Simulation summary

Q: What does r2SCAN give for Ti3Bi [I4/mcm]?
A: The formation enthalpy is -0.1 eV per atom.

Task: estimate the r2SCAN result for neutral V(O) (site 2 of 3) in monoclinic Ru2O5 [C2/m, no. 12] (28-atom supercell).
Answer: density of states N(E) averaged over approximately E_F ± 0.4 eV 0.491 states/eV per atom